We ran PET-OMat-S (machine-learned potential) on B6AlSb7 (space group Cm) and found that its lowest optical-branch frequency at the BZ center (negative for an imaginary mode) is 59.47 1/cm.